First-principles data

Calculations on Hf2InB2 [Cmmm] with r²SCAN yield a density of states within about 0.2 eV of the Fermi level of 0.284 states/eV per atom. With r²SCAN+SOC, we obtain for a neutral Zn-on-S antisite (next to 1 Cd and 3 Zn) in CdZn3S2Te2 [Pm] (32-atom cell, from the pure elements) a formation energy of 4.06 eV. With PBEsol, we obtain for a film, in (110) orientation, of intermetallic CaLa4Au5 (around 10 Å thick, {110} surface in the parent cubic setting, substitutional Li on the outermost Ca sites) a mean distance to the nearest neighbour of 2.967 Å, a height between the outermost atoms of 8.093 Å and a distance from a replaced site to the nearest atom of the rest of the film of 2.720 Å. Calculations on a (10-10)-oriented surface of Au3Bi5Sb (gold bismuth antimonide) [P31m, No. 157] (film 17.6 angstroms in thickness) with HSE06 yield a density of states within about 0.2 eV of the Fermi level of 0.418 states/eV per atom. With EAM (force field), we obtain for intermetallic Ta3Au (110) [P4/mmm, No. 123] (film 4.8 angstroms in thickness) a surface energy of 1.54 J/m2. With rVV10, we obtain for RhBr3 (rhodium bromide) [C2/m, No. 12] an electron effective mass of 0.94 m_e. With r²SCAN, we obtain for substitutional Ga on the As site in PtPd5As (platinum palladium arsenide) [P4/mmm, No. 123] (substitution level 1/4) a density of states within about 0.4 eV of the Fermi level of 0.784 states/eV per atom. Calculations on Cd2ORb2Se2 (010) [C2/m, No. 12] (film 4.3 angstroms in thickness) with r²SCAN yield an ionization potential of 3.07 eV.